crystal, system, method, remark, Bader charge of the attacked Hf [e], Bader charge of the leaving O [e], Bader charge of the molecule's attacking H [e], Bader charge of the transferred H [e]
HfAl2O5 (amorphous), "reaction Hf-O + H2 → Hf-H + H-O of one molecule with one Hf-O bond, at one 2.09 Å bond picked for a low transition state, with the attacked Hf bonded to 6 O, and the leaving O to 2 Al and 1 Hf at angles of 99° and 111° to the bond, in the product", r²SCAN+rVV10, a learned potential made the glass; other bonds change too; the attacked bond doesn't fully break, 2.63, -1.46, -0.71, 0.62